First-principles data

PtTe (space group R-3m), Ca substituting for Pt, 12.5% Ca
functional: r2SCAN+rVV10
density of states within about 0.4 eV of the Fermi energy: 0.484 states/eV per atom

TiHf2NbO8 (space group Cmmm), neutral oxygen vacancy (next to 2 Hf and 1 Ti), 24-atom supercell
functional: TASK
net magnetic moment of the simulation cell (spin only): 2 μ_B
largest local spin magnetic moment μ_spin: 0.865 μ_B

A15 Ta3Au
functional: r2SCAN+SOC
density of states within about 0.4 eV of the Fermi energy: 1.020 states/eV per atom

Ag4Cu (space group Pmmm), (110) surface plane, film 9.1 angstroms in thickness
functional: vdW-DF3-opt1
WF: 4.76 eV

Mg3Ga (space group P-6m2)
functional: DFT-PBEsol
remark: doubtful
average band velocity magnitude at E_F: 9.802 10⁵ m/s

Sb4O2S2TeSe (space group Cm)
functional: r2SCAN+D3(BJ)
mass density: 5.522 g cm⁻³
mean nearest-neighbour distance: 2.331 angstrom
lattice parameter along the a axis: 11.52 angstrom
b-axis length: 4.094 angstrom
cell length c: 10.37 angstrom
lattice angle β of the conventional cell: 103.7 degrees

Ca5PdAg4 (space group P4/mmm), (101) surface plane, film 3.5 angstroms in thickness
functional: DFT-r2SCAN
WF: 3.11 eV

La2CoCuC (space group P4/mmm), neutral cobalt vacancy, 30-atom supercell
functional: DFT (LDA)
density of states within about 0.4 eV of the Fermi energy: 0.698 states/eV per atom

SiN2 (space group Pa-3)
functional: DFT-HSE06
calculated minimum direct band gap: 7.461 eV

In2GaPSb2 (space group I-4m2)
functional: DFT-PBEsol
remark: without LO-TO splitting
highest phonon wavenumber at q = 0 (without LO–TO splitting): 283 cm-1

Li4OBr2 (space group I4/mmm), zinc-for-lithium substitution (10-fold site), 1 out of 36
functional: DFT-r2SCAN
net magnetic moment of the simulation cell (spin only): 1 μ_B
largest local spin magnetic moment μ_spin: 0.191 μ_B

ZrRu2SiGe (space group I4mm)
functional: DFT-r2SCAN
calculated bandgap: 0.00 eV